Calculated properties

tungstenite (WS₂) (P6₃/mmc, No. 194), defect pair of carbon on the sulfur site and hydrogen in an interstitial position, 2H polytype, at the measured lattice, charge -1, C3v symmetry, local vibrational mode: the 2nd highest of 4, a bend or wag of H across its bond to C, 2-fold degenerate | r2SCAN meta-GGA | harmonic frequency ω: 875 cm^-1 | harmonic frequency from the reduced set of displacements used to compare functionals: 878 cm^-1 | harmonic vibrational wavenumber after ¹²C → ¹³C isotopic substitution of the defect's C: 872 cm^-1
hydroxylated monoclinic ZrO₂ (-111) surface with a bridging OH density of 4.5 nm⁻², reaction O-[C5H13O2Si]* + MoO2Cl2 → O-MoOCl2(O[C5H13O2Si])* at a full inhibitor layer of trimethoxy(propyl)silane (bound by Si(nPr)(OMe)3 + H* → SiC5H13O2* + CH4O; 2.3 per nm²), 1.33 nm² cell, gas at 10 Pa | transition-state theory on HSE06-D3(BJ)//r²SCAN+rVV10 (remark: not checked against measurements; from a constrained structure, not a true saddle; other bonds change too; the product can fall back, so it assumes a further step that takes 1 s; the true top may be higher; with estimated vibrations) | log10 of the net turnover frequency in s⁻¹ at 250 °C, neglecting competing reactions: -10.1 | log10 of the net turnover frequency in s⁻¹ at 400 °C, neglecting competing reactions: -11.1 | log10 of the net turnover frequency in s⁻¹ at 550 °C, neglecting competing reactions: -11.8
methylated a-SiO₂ (SiOCH model) with 2.8 Si-CH₃ and 1.4 OH per nm², reaction [C10H22Si]H* + RuO4 → [C10H22Si]ORuO2(OH)* at a full inhibitor layer of (dimethylamino)dimethyl(octyl)silane (bound by SiMe2(nOct)(NMe2) + H* → SiC10H23* + C2H7N; 0.7 per nm²), 1.45 nm² cell | r²SCAN+rVV10 (remark: one patch of a glass that a learned potential made; the slab may have a lower form) | length of the reacting H–O bond in the transition-state structure: 1.13 Å | length of the reacting C–O bond in the transition-state structure: 2.47 Å | length of the reacting C–H bond in the transition-state structure: 1.47 Å
tetragonal Pd₅CdP (P4/mmm, No. 123), r2SCAN structure | r2SCAN meta-GGA | areal ballistic conductance for transport normal to the (001) plane: 0.516 ×10¹⁵ S/m² | areal ballistic conductance for transport normal to the (100) plane: 0.413 ×10¹⁵ S/m² | areal ballistic conductance for transport normal to the (110) plane: 0.450 ×10¹⁵ S/m² | areal ballistic conductance for transport normal to the (101) plane: 0.468 ×10¹⁵ S/m² | areal ballistic conductance for transport normal to the (111) plane: 0.469 ×10¹⁵ S/m²